Simulation summary

[r2SCAN molecular dynamics] gallium(III) nitride (GaN) [P6_3mc, #186], recoil event initiated on the gallium sublattice, wurtzite (B4), 4-fold coordinated by N, 192-atom box at 0 K, initial momentum tilted about 3° from [000-1] and 69° from the bond vector toward a neighbor, with the N atom 3.2 Å ahead lying 0.2 Å off the recoil axis, one simulation with 51.4 eV transferred to the struck atom: number of atoms left out of place (interstitial, shifted or on another element's site) = 2, number of atoms that took a like atom's site = 0.00, final distance of the struck atom from its site = 0.0 Å